Simulation summary

At the r2SCAN+rVV10 level, Mg<sub>2</sub>CaI<sub>6</sub> (C2/m) shows an average Bader charge of Ca of 1.50 e, an average Bader charge of Mg of 1.68 e and an average Bader charge of I of -0.81 e.
At the DFT (r2SCAN) level, La2ZrRh4Sb3 (P-4m2) shows an enthalpy of formation of -1.0 eV atom⁻¹.
According to DFT (r2SCAN), CuLa<sub>4</sub>O<sub>7</sub> (C2/m) has an effective mass of holes in the b direction of 0.26 mₑ and a valence-band hole effective mass at an angle of 3° to a of 4.7 mₑ.
According to DFT (r2SCAN), In5Sn4Bi2 (C2/m) has an In 5s partial density of states at the Fermi level per eV per In atom of 0.11, an In 5p partial density of states at the Fermi level per eV per In atom of 0.28, a Sn 5s partial density of states at the Fermi level per eV per Sn atom of 0.085, a Sn 5p partial density of states at the Fermi level per eV per Sn atom of 0.38, a Bi 6s partial density of states at the Fermi level per eV per Bi atom of 0.035 and a Bi 6p partial density of states at the Fermi level per eV per Bi atom of 0.47.
According to DFT (r2SCAN), PtPdLa (Imma) has a bare Drude plasma energy of 3.33 eV, a lowest-energy plasmon of 10.30 eV, a localized surface plasmon resonance quality factor −ε<sub>1</sub>/ε<sub>2</sub> at 633 nm of 0.05, a percentage of solar radiation absorbed by an opaque slab of 42 %, a daylight transmittance of a 10 nm film of 23 % and a hyperbolic window width of 0.00 eV.
According to r2SCAN+U, PuTl<sub>2</sub>Br<sub>6</sub> (P2<sub>1</sub>/c) has a modulus of the Pu atomic spin moment with SO coupling of 3.84 μ_B and a net μ<sub>spin</sub> (SOC) of 3.87 μB per formula unit.
According to hybrid DFT (HSE06), Pd5Bi2Sb2 (C2/m) has a bandgap calculated with spin–orbit coupling (SOC) of 0.00 eV.
According to r2SCAN+U, Ga<sub>4</sub>NiCdO<sub>8</sub> (R3m) has a conduction-band density-of-states effective mass of 0.25 mₑ, an effective density of states at the conduction band edge at 300 K of 3.2e+18 cm^-3, an E(next same-spin CB) − E(lowest CB) of 2.31 eV, a hole effective mass of 8.3 mₑ, a m<sub>dh</sub>* of 18 mₑ and a VB effective density of states at 300 K of 1.9e+21 cm^-3.